Computed values

crystal & space group & functional & E$_{mix}$ (ref. CdTe and CdS, both F$\bar{4}$3m) [meV per atom] \\
\hline
Cd2TeS & P-4m2 & PBEsol & 38.32 \\